First-principles data

r2SCAN+rVV10 run on RbMgRhCl₆ [P312] finished: distance between the nearest rhodium and chlorine atoms = 2.35 Å, distance between the nearest magnesium and chlorine atoms = 2.49 Å, distance between the nearest rubidium and chlorine atoms = 3.23 Å
r²SCAN run on Ba₃SrSb₂O₉ [P3̄m1] finished: Vzz at the Sr nucleus = -6.10 ×10²¹ V/m², (Vxx − Vyy)/Vzz at the Sr site = 0.00, modulus of the strontium nuclear quadrupole coupling e²Qq/h = 45.0 MHz, frequency of the uppermost Sr NQR line = 7.50 MHz, Vzz at the Sb nucleus = 8.41 ×10²¹ V/m², (Vxx − Vyy)/Vzz at the Sb site = 0.00